{"compound": "Na4MgIn3", "space_group": "P-4m2", "method": "r2SCAN", "CIE 1976 lightness": 86, "colour parameter a*": 2, "CIELAB b* (+ yellow, − blue)": -1, "CIELAB chroma C*": 3}
{"compound": "La2RhPtP2", "space_group": "P-6m2", "method": "r2SCAN", "CIE 1976 lightness": 66, "colour parameter a*": 10, "CIELAB b* (+ yellow, − blue)": -7, "CIELAB chroma C*": 12}